## P diffusion along the Σ5 (310)[001] symmetric tilt grain boundary in fcc Rh
DFT-PBEsol results
remark: the same calculation in r2SCAN missed its lab check
energy of substitutional P above the most favourable P configuration there: 0.37 eV
energy of substitutional P paired with an Rh-site vacancy, relative to the lowest-energy P state there: 1.41 eV
energy penalty for P as an interstitial or interstitialcy relative to its most stable state there: 0.00 eV

## interfacial diffusion of P at the Rh(111)/β-Si3N4(0001) coincidence interface, 25:3 surface unit cells, twist angle 30°, in-plane strain in Si3N4 of 2% and 2%
DFT-PBEsol results
remark: the same calculation in r2SCAN missed its lab check; an idealized interface
energy of substitutional P above the most favourable P configuration there: 0.00 eV
energy of substitutional P paired with an Rh-site vacancy, relative to the lowest-energy P state there: 0.73 eV
energy penalty for P as an interstitial or interstitialcy relative to its most stable state there: 1.12 eV

## P diffusion along the coincidence interface of Ru(0001) with N-terminated TiN(111), 16:13 surface unit cells, twist angle 13.9°, in-plane strain in TiN of 0.3% and 0.3%
DFT-r2SCAN results
remark: this method missed its lab check; an idealized interface
energy of substitutional P above the most favourable P configuration there: 0.00 eV
energy of substitutional P paired with an Ru-site vacancy, relative to the lowest-energy P state there: 0.64 eV
energy penalty for P as an interstitial or interstitialcy relative to its most stable state there: 1.57 eV